According to SevenNet-0 (machine-learned potential), Ge4 Si1 Sn3 in R3 has a ΔE_mix vs. R3 Sn3Ge5 and R3 Sn3Si5 of -10.42 meV atom⁻¹.